Calculated properties

Q: What does r2SCAN meta-GGA give for CsKSc2Te4 (space group C2/m)?
A: The average distance between Cs and its 6 nearest neighbours is 3.683 angstrom and the average distance between K and its 6 nearest neighbours is 3.625 angstrom.

Q: What does r2SCAN meta-GGA give for CsCuTiSe3 (space group P21/m)?
A: The average distance between Cs and its 6 nearest neighbours is 3.599 angstrom.